{"compound": "Ag₃TaS₃Te", "space_group": "R3m", "method": "BEEF-vdW", "remark": "doubtful", "CBM effective mass [m_e]": 0.52}